DFT results

formula & space group & case & theory & remark & result \\
\hline
2H-LaBr2 & P63/mmc & - & DFT (PBEsol) & - & density of states N(E) averaged over approximately EF ± 0.2 eV 1.451 states/eV per atom \\
Co2Si & Pnma & (100) surface, 7.2 Å film & DFT (PBEsol) & - & density of states N(E) averaged over approximately EF ± 0.2 eV 1.141 states/eV per atom; spin polarization near EF -39.47 %; maximum local spin moment 1.429 μB \\
cadmium manganese telluride CdMnTe2 & P-3m1 & (10-10) surface plane, thickness t = 3.7 Å & DFT (PBEsol) & not the ground state & density of states N(E) averaged over approximately EF ± 0.2 eV 0.384 states/eV per atom; spin polarization near EF 24.58 %; maximum local spin moment 4.316 μB \\
Ni2GeSi & Pmn21 & (1 0 0) surface plane, thickness t = 10.2 Å & DFT (PBE) & - & density of states N(E) averaged over approximately EF ± 0.2 eV 0.401 states/eV per atom \\
4H-elemental silver & - & (0001) surface plane, thickness t = 11.7 Å & DFT (LDA) & - & density of states N(E) averaged over approximately EF ± 0.2 eV 0.287 states/eV per atom \\
NiAl & - & (110) film, about 8 Å thick, with Pt for the outermost Al & DFT (PBE) & - & density of states N(E) averaged over approximately EF ± 0.2 eV 0.841 states/eV per atom \\
hafnium tantalum niobium carbide HfTaNbC3 & Imm2 & (0 1 0) surface plane, thickness t = 6.7 Å & rev-vdW-DF2 & - & density of states N(E) averaged over approximately EF ± 0.2 eV 0.218 states/eV per atom \\
titanium monosilicide & Cmmm & (0 1 0) surface plane, thickness t = 4.1 Å & DFT (r2SCAN) & - & density of states N(E) averaged over approximately EF ± 0.2 eV 0.395 states/eV per atom \\